DFT-PBEsol predicts that GePtSr2 (Amm2) has an isotropic Poisson ratio (VRH) of 0.329, a polycrystalline longitudinal sound velocity of 3.203 km s⁻¹, a shear sound speed (polycrystalline) of 1.618 km s⁻¹ and a Debye temperature from elastic wave velocities of 178.4 K. HSE12s gives Al2Au2GaNiTi3 (Amm2) (on the lattice of Ti3Rh2NiGaAl2) a calculated E_gap of 0.0 eV. DFT-PBEsol gives NbTaV (P3m1) (remark: without LO-TO splitting) a highest-frequency Γ mode without LO–TO splitting of 185 cm^-1. GW (G0W0@HSE06) gives Br3Pb (C2/m) (+1.12% shear strain between [100] and [010]) a calculated minimum direct band gap of 3.902 eV. DFT-HSE06 predicts that Cr7Mo (I4/mmm) (+2% biaxial strain in the (001) plane) has a calculated E_gap of 0.0 eV. DFT-r2SCAN predicts that strontium hexafluorosilicate (R-3) (on the lattice of CaSiF6) (remark: without LO-TO splitting) has a highest-frequency Γ mode without LO–TO splitting of 718 cm^-1. PET-MAD-S 1.6+D3(BJ) (machine-learned potential) gives two-layer pseudowollastonite (CaSiO3) (C2/c) (+2.4% uniaxial strain along [001], other dimensions held) an energy difference ΔE with respect to the unstrained lattice of 3.845 meV/atom and a σ (uniaxial, tension positive) of 3.897 GPa. PET-OMAD-S (machine-learned potential) gives Cd4SSe2Te (C2/m) a formation energy of -0.4 eV atom⁻¹. optB86b-vdW predicts that Sr2Fe2OS2Cl2 (I4/mmm) (-1% uniaxial strain along [001]) has a net spin moment of 0.9 μB per atom. optPBE-vdW predicts that Ag2LaPb2Sr (P-3m1) has a formation energy of -0.5 eV atom⁻¹. WC predicts that HgSSeZn (Cc) (remark: doubtful: it includes the strain energy of another functional's geometry) has a mixing enthalpy with respect to I-42d HgZnS2 and I-42d HgZnSe2 of 3.317 meV/atom. DFT (LDA) predicts that BaFeRuS6 (P-6m2) has a cell volume per atom of 21 Å^3/atom. vdW-DF gives Cd2Zn2SeTe3 (P-4m2) a formation energy of -0.5 eV atom⁻¹. DFT-r2SCAN gives RbCdInF6 (P312) a static relative permittivity of 5. DFT-r2SCAN predicts that Se5V2 (C2/c) (remark: doubtful) has a formation energy of -0.7 eV atom⁻¹. PET-OMAD-S (machine-learned potential) gives LaNaS4Sr2 (P2/m) a bulk modulus B of 52 GPa. DFT-r2SCAN predicts that Ga3Mg2SiY6 (I4mm) (-2.4% biaxial strain in the (001) plane, other dimensions held) has a calculated E_gap of 0.0 eV. DFT-HSE06 gives In2GaN2As (P3m1) (+4.5% shear strain between [1-100] and [11-20]) a calculated E_gap of 0.0 eV. DFT-PBEsol predicts that Cd3S3Se2Zn2 (R3m) has a cell volume per atom of 24 Å^3/atom. PET-MAD-S 1.6 (machine-learned potential) gives MgO2Zn (Pmmn) (+1% biaxial strain in the (100) plane) a cell volume per atom of 10 Å^3/atom. PET-OMat-S (machine-learned potential) gives As2In4NP (I-4) a Voigt–Reuss–Hill shear modulus of 30.46 GPa, a polycrystalline Young's modulus (Hill) of 78.56 GPa, an elastic stiffness coefficient c11 of 90.38 GPa, an elastic stiffness coefficient c12 of 48.81 GPa, an elastic stiffness coefficient c13 of 48.79 GPa and an elastic stiffness coefficient c33 of 86.33 GPa. HSE03 predicts that dicopper tin trisulfide (Imm2) (remark: without LO-TO splitting) has a highest-frequency Γ mode without LO–TO splitting of 368 cm^-1. evGW0@r²SCAN gives Au2CsPSe4 (I222) (at 1.5 GPa) a calculated E_gap of 2.6 eV. HISS predicts that PbSe3TeZn3 (P3m1) has a calculated minimum direct band gap of 2.226 eV and a hole eff. mass (directional harmonic avg.) of 0.381 m0.